Calculated properties

compound	symmetry	functional	nearest-neighbor distance averaged over Br atoms [Å]
SnPBr	No. 8	GGA-PBEsol	2.760
HfZrBr₇Cl	No. 1	PBE+D3(BJ)	2.549
La₂B₄O₈BrCl	No. 1	r²SCAN	2.905
YTaBr₃Cl₅	No. 1	PBE+D3(BJ)	2.579